Calculated properties

Q: What does r2SCAN+rVV10 give for GaAlSe3 (space group Cc)?
A: The rms vibrational amplitude of gallium along a single axis at T = 298 K is 0.104 angstrom, the rms vibrational amplitude of aluminum along a single axis at T = 298 K is 0.102 angstrom and the rms vibrational amplitude of selenium along a single axis at T = 298 K is 0.105 angstrom.